{"formula": "Ru(0001)-p(2×2)-O (θ = 1/4, hcp sites)", "case": "surface Ru atom (bonded to 9 Ru, and to C of the adsorbate; 1.2 Å below the adsorbate-free surface's top heavy atom) beside intact adsorbed thiophene, surface coverage 0.99 nm⁻²", "xc": "RPBE ΔSCF on r²SCAN+rVV10 geometries", "remark": "its lab check passed, but had no case like this; partly dissociated, with a bond stretched by over 18%; a bond of the surface opens", "ruthenium 3d5/2 electron binding energy below the Fermi level after calibration against a single experimental peak [eV]": 279.61, "Ru 3d5/2 binding energy shift relative to the substrate peak [eV]": -0.38}